Computed values

We ran rVV10 on HfZrPtSe6 (Cm) and found that its average volume per atom is 24.7 Å^3/atom.

We ran PET-MAD-S 1.6 (machine-learned potential) on tetragonal Nb2Ga (I4/mmm) (in the unit cell of Nb2Sn) and found that its elastic constant C44 is 36.53 GPa, its ν_VRH is 0.315, its longitudinal acoustic velocity (polycrystalline average) is 4.530 km s⁻¹, its vt (polycrystal) is 2.355 km s⁻¹ and its elastic Debye temperature θD is 292.2 K.

We ran r²SCAN on tetragonal CrV2ZnN (P4/mmm) (in the unit cell of CrFe2ZnN) (remark: doubtful) and found that its net spin moment is 0.00 μB per atom.

When KCl2 (Fm-3m) is calculated with vdW-DF-cx, the average volume per atom is 31.8 Å^3/atom.

We ran SOGGA on MnCoGe (P63/mmc) (-2.25% uniaxial strain along [11-20]) and found that its net spin moment is 0.94 μB per atom. Experimentally, unstrained MnCoGe (Ni2In type, P63/mmc) has a saturation moment per atom of 0.92 μB.

When rhombohedral CuRh5Al9 (R3) (3 GPa) is calculated with mTASK, the D(E) averaged from about 0.4 eV below to about 0.4 eV above EF is 0.369 states/eV per atom.

When orthorhombic Nb3W2Mo3 (Immm) is calculated with PET-OMat-S (machine-learned potential), the lowest ω_opt(Γ) (< 0 if imaginary) is 92.99 1/cm.

When hexagonal RhCu7 (P-6m2) is calculated with PET-OMat-S (machine-learned potential), the average volume per atom is 13.4 Å^3/atom.

When rhombohedral Ru5Pt2Ni (R-3m) is calculated with MACE-MPA-0 (machine-learned potential), the heat of formation is 0.40 eV per atom.

We ran HSE on orthorhombic HfTi2VO8 (C222) and found that its calculated electronic band gap is 2.51 eV.

We ran PET-OMat-S (machine-learned potential) on hexagonal Pd3InSn2 (P-6m2) and found that its elastic constant C44 is 31.18 GPa, its ν_VRH is 0.332, its longitudinal acoustic velocity (polycrystalline average) is 4.088 km s⁻¹, its vt (polycrystal) is 2.049 km s⁻¹ and its elastic Debye temperature θD is 248.1 K.

When orthorhombic HfTa2C (Cmmm) (under uniaxial strain of +2% in the [100] direction) is calculated with SG4, the D(E) averaged from about 0.2 eV below to about 0.2 eV above EF is 0.502 states/eV per atom, the mean Fermi velocity ⟨vF⟩ is 4.209 10⁵ m/s, the strain energy is 6.160 meV/atom and the σ (uniaxial, tension positive) is 6.216 GPa.

When Ga5NAs3Bi (R3m) is calculated with GGA-PBEsol, the average volume per atom is 21.9 Å^3/atom.

We ran GGA-PBEsol on Cu2MnHfS4 (I-42m) and found that its average electron effective mass is 0.87 m_0.

When Pd6In (R-3) is calculated with HISS, the average volume per atom is 15.7 Å^3/atom.

When rhombohedral Al7PAs2Sb4 (R3m) (2 GPa) is calculated with r²SCAN, the average volume per atom is 25.5 Å^3/atom.